Within harmonic transition-state theory on r2SCAN+rVV10//rev-vdW-DF2, RhH(CO)4* → RhH(CO)3* + CO* on Rh(111) precovered with 9.9 H atoms/nm² (periodic surface cell of 1.01 square nanometres) (remark: the same calculation in rev-vdW-DF2 missed its lab check on clean surfaces' barriers; the slab's lower magnetic state isn't used; may be too fast, as any rise to the separated fragments isn't counted) is found to have a log10 of the reaction probability per collision from the gas (300 °C, if the layer doesn't block it) of 0.0.